Task: estimate the r2SCAN result for the (001) surface of tetragonal Ta4N5 [I4/m] (slab thickness = 6.4 Å).
Answer: DOS near E_F (about ±0.2 eV) 0.301 states/eV per atom

Task: estimate the PBE+D3(BJ) result for rhombohedral ZnGe2SiTe2 [R3m].
Answer: DOS near E_F (about ±0.4 eV) 0.236 states/eV per atom

Q: What does PBE give for a neutral O vacancy in Ba2NaOsO6 [Fm-3m] (30-atom cell)?
A: The largest host-atom relaxation distance is 0.699 Å.

Task: estimate the PBE+D3(BJ) result for CdI2-type PtSe2 (at a (0001) biaxial strain of -1.5%).
Answer: DOS near E_F (about ±0.4 eV) 0.264 states/eV per atom

Task: estimate the rev-vdW-DF2 result for monoclinic Sb2OS2 [C2/m].
Answer: directional harmonic mean hole mass ⟨1/m_h*⟩⁻¹ 1.172 m_0

Task: estimate the PBE result for the (101) surface of tetragonal Li4WO4 [I4/m] (slab thickness = 8.8 Å).
Answer: E_vac − E_VBM 2.20 eV

Q: What does PBEsol give for MgCd2ZnS4 [Cm]?
A: The lowest optical-branch frequency at the BZ center (negative for an imaginary mode) is 48.22 1/cm.

Q: What does PW91 give for the (11-20) surface of Hg2SSe [P3m1] (8.5 Å film)?
A: The E_vac − E_VBM is 5.50 eV.

Task: estimate the PBEsol+D3 result for As2Se3 [C2/m].
Answer: computed min. direct gap 0.621 eV
As measured, As2Se3 (phase not stated) has a smallest direct gap of 2.2 eV (single crystal, optical absorption and photoconduction).

Task: estimate the PBEsol+D3(BJ) result for β-MgCl2 [P-3m1].
Answer: elastic constant C44 7.52 GPa and isotropic Poisson ratio (VRH) 0.255

Task: estimate the PET-OMAD-S (machine-learned potential) result for the (100) surface of tetragonal ordered Ba0.5Sr0.5Si2 [I-4m2] (slab thickness = 4.5 Å).
Answer: surface formation energy 0.73 J/m2

Task: estimate the MACE-MPA-0+D3(BJ) (machine-learned potential) result for the (001) surface of monoclinic AgP2 [P2_1/c] (slab thickness = 7.1 Å).
Answer: surface formation energy 1.16 J/m2

Q: What does PBEsol give for the (001) surface of fcc Fe [Fm-3m] (14.0 Å film) (remark: not the ground state; doubtful: it includes the strain energy of another functional's geometry)?
A: The surface formation energy is 3.58 J/m2.
As measured, Fe (γ, Fm-3m) has a mean surface energy of 2.15 J/m² (high temperature, near melting point).

Q: What does r2SCAN give for the neutral point defect V_Mg in cubic ordered Mg2Sn0.5Si0.5O4 [F-43m] (28-atom supercell, referenced to the pure elements)?
A: The ΔE_f is 9.34 eV.

Q: What does PBE give for the (110) surface of tetragonal Ti2CN [P4/mmm] (slab thickness = 4.3 Å)?
A: The electron work function is 3.26 eV.

Q: What does PBE give for the (11-20) surface of trigonal GaAl2AsSb2 [P3m1] (slab thickness = 8.6 Å)?
A: The E_vac − E_VBM is 4.87 eV.